| crystal | symmetry | lab value | functional | result |
|---|---|---|---|---|
| V4CoNi3Cu4 | P2/m | - | DFT-r2SCAN | mass per unit volume 8.30 g cm⁻³; ΔE vs. competing phases 62 meV per atom; energy of cohesion 4.48 eV/atom; density of states at the Fermi level 0.69 per eV per atom |
| monoclinic TiTeO$_5$ | P2$_1$/c, no. 14 | - | DFT-r2SCAN | mass per unit volume 5.46 g cm⁻³; ΔE vs. competing phases 17 meV per atom; energy of cohesion 4.96 eV/atom |
| NaAgGeS3 | Cc | - | r²SCAN+rVV10 | mass per unit volume 3.80 g cm⁻³; energy of cohesion 3.57 eV/atom |
| antifluorite Be$_2$C | - | density = 2.44 g/cm³ (given as specific gravity), cohesive energy = 5.12 eV per atom (cubic, atomization energy from thermochemical data at 298 K) | DFT-r2SCAN | mass per unit volume 2.47 g cm⁻³; ΔE vs. competing phases -289 meV per atom; energy of cohesion 5.36 eV/atom |
| La3ZnAlSeS6 | P63 | - | r²SCAN+rVV10 | mass per unit volume 4.61 g cm⁻³; ΔE vs. competing phases 86 meV per atom; energy of cohesion 5.20 eV/atom |
| rhombohedral MnCoAl$_2$ | R-3m, no. 166 | - | DFT-r2SCAN | mass per unit volume 5.63 g cm⁻³; ΔE vs. competing phases 59 meV per atom; energy of cohesion 4.16 eV/atom; density of states at the Fermi level 0.29 per eV per atom |
| CdBeSiTe4 | I-4 | - | r²SCAN+rVV10 | mass per unit volume 5.26 g cm⁻³; ΔE vs. competing phases 20 meV per atom; energy of cohesion 3.16 eV/atom |
| trigonal CdGa$_{32}$Al$_3$N$_{36}$ | P3, no. 143 | - | DFT-r2SCAN | mass per unit volume 5.92 g cm⁻³; ΔE vs. competing phases 40 meV per atom; energy of cohesion 4.50 eV/atom; density of states at the Fermi level 0.14 per eV per atom |
| triclinic TlY$_2$BiO$_7$ | P-1, no. 2 | - | DFT-r2SCAN | mass per unit volume 7.65 g cm⁻³; ΔE vs. competing phases 5 meV per atom; energy of cohesion 5.23 eV/atom |
| tetragonal LiHf$_4$Cu$_2$Si$_4$P$_2$Se$_2$Cl | I4/mmm, no. 139 | - | r²SCAN+rVV10 | mass per unit volume 7.51 g cm⁻³; energy of cohesion 5.39 eV/atom; density of states at the Fermi level 0.161 per eV per atom |
| cubic Ag$_4$(SO$_4$)Te | P2$_1$3, no. 198 | - | DFT-r2SCAN | mass per unit volume 6.51 g cm⁻³; ΔE vs. competing phases -13 meV per atom; energy of cohesion 3.56 eV/atom |
| rhombohedral Lu$_2$(CN$_2$)$_3$ | R-3c, no. 167 | - | DFT-r2SCAN | mass per unit volume 4.67 g cm⁻³; ΔE vs. competing phases -158 meV per atom; energy of cohesion 6.39 eV/atom |
| orthorhombic WMo$_2$Ni$_3$Pd$_3$ | Pbcm, no. 57 | - | DFT-r2SCAN | mass per unit volume 11.89 g cm⁻³; ΔE vs. competing phases 51 meV per atom; energy of cohesion 5.07 eV/atom; density of states at the Fermi level 0.50 per eV per atom |
| tetragonal Sc$_2$Mo$_3$O$_{12}$ | P-42$_1$m, no. 113 | - | DFT-r2SCAN | mass per unit volume 3.70 g cm⁻³; ΔE vs. competing phases 53 meV per atom; energy of cohesion 6.09 eV/atom |
| hexagonal Ba$_3$Ca$_4$H$_{12}$BrCl | P-6, no. 174 | - | DFT-r2SCAN | mass per unit volume 3.39 g cm⁻³; ΔE vs. competing phases 59 meV per atom; energy of cohesion 3.07 eV/atom |
| rhombohedral Bi$_2$S$_3$ | R-3m, no. 166 | Bi2S3 (Pnma): cohesive energy = 1393.7 kJ/mol (298 K, enthalpy of atomisation at 298.15 K); Bi2S3 (bismuthinite, Pnma): density = 6.8 g/cm³ (specific gravity of mineral) | r²SCAN+rVV10 | mass per unit volume 6.52 g cm⁻³; ΔE vs. competing phases 33 meV per atom; energy of cohesion 3.29 eV/atom |
| Rb3TaTe4 | Pnma | - | r²SCAN+rVV10 | mass per unit volume 4.72 g cm⁻³; ΔE vs. competing phases -70 meV per atom; energy of cohesion 3.58 eV/atom |
| MgAuIn | F-43m | - | DFT-PBEsol | mass per unit volume 8.41 g cm⁻³; ΔE vs. competing phases -8 meV per atom; density of states at the Fermi level 0.39 per eV per atom |
| Hg9Cd5Zn6Te4S16 | P-4 | - | r²SCAN+rVV10 | mass per unit volume 6.32 g cm⁻³; energy of cohesion 2.59 eV/atom |
| tetragonal BeSiAs$_2$ | P-4m2, no. 115 | - | DFT-r2SCAN | mass per unit volume 4.11 g cm⁻³; ΔE vs. competing phases 7 meV per atom; energy of cohesion 3.84 eV/atom |
| K2MgNb2O4F6 | Fmm2 | - | r²SCAN+rVV10 | mass per unit volume 4.10 g cm⁻³; ΔE vs. competing phases 50 meV per atom; energy of cohesion 5.52 eV/atom |
| monoclinic Ni$_4$Al$_3$Si | P2$_1$, no. 4 | - | DFT-r2SCAN | mass per unit volume 6.07 g cm⁻³; ΔE vs. competing phases 1 meV per atom; density of states at the Fermi level 0.26 per eV per atom |
| Ca7Mn16BeAs16 | Cm | - | DFT-HSE06 | mass per unit volume 4.45 g cm⁻³; ΔE vs. competing phases 30 meV per atom |
| hexagonal YCo$_3$Ge$_2$ | P6/mmm, no. 191 | - | DFT-r2SCAN | mass per unit volume 7.96 g cm⁻³; ΔE vs. competing phases 115 meV per atom; energy of cohesion 4.69 eV/atom; density of states at the Fermi level 0.39 per eV per atom |